DFT results

When a 3-atom Nb cluster on hydroxylated α-Al2O3(0001), with 15.3 bridging OH per nm² (most stable cluster geometry obtained, surface reaction not included) is calculated with rev-vdW-DF2 (remark: the same calculation in r2SCAN+rVV10 missed its lab check; may include a change of the surface itself; rests on an intact structure that is metastable against reacting with the surface), the binding energy per atom relative to isolated adatoms (positive = bound) is 2.46 eV, the adatom detachment energy (one atom, final state an isolated adatom) is 3.42 eV and the energy per atom relative to the bulk metal is 3.41 eV.
When the decomposition of surface-bound SiH3N(CH3)2 to surface-bound SiH2N(CH3)2 and H on Si-terminated IrSi(011) (b < a < c) bearing an Ir precoverage of 19.1 per nm² (simulation cell of 1.57 nm² in the surface plane) is calculated with optB88-vdW//rev-vdW-DF2 (remark: the same calculation in rev-vdW-DF2 missed its lab check on clean surfaces' barriers; it may split as it lands; the saddle is mainly another motion than the bond's breaking), the activation barrier relative to the adsorbed reactant is 0.11 eV.
We ran HSE06 on r²SCAN geometries on an O atom (bonded to 4 In; 2.73 Å from the defect) at an O vacancy holding one H (charge +1; as H on metal; the missing O was bonded to 4 In; nearest metals In at 1.9 Å, In at 2.2 Å, In at 2.2 Å, In at 2.7 Å and In at 3.4 Å) in amorphous In2O3 (remark: such values missed their lab check; a learned potential made the glass) and found that its C_Q(¹⁷O) is -1.38 MHz.
When an O atom (bonded to 3 In and 1 Ga; 3.98 Å from the defect) at interstitial H (charge -1; as a hydroxyl; nearest metals Ga at 2.4 Å, In at 2.5 Å, In at 2.7 Å, In at 2.9 Å and In at 3.0 Å) in amorphous In-Ga-O with In:Ga = 2:1 is calculated with r2SCAN (remark: not checked against measurements; a learned potential made the glass; the structure isn't a minimum in HSE06; it may ionize in a larger cell; metals trap two of the electrons, and in HSE06 such forms are almost never as stable as charge +1; without the cell's charged background, about 0.2 eV higher per unit of positive charge; with the core hole its sign may differ), the O 1s BE shift (initial state only) vs. mean O BE of the defect-free film is 0.25 eV and the initial-state contribution to the O 1s binding energy shift, referenced to the same atom with no defect present is -0.10 eV.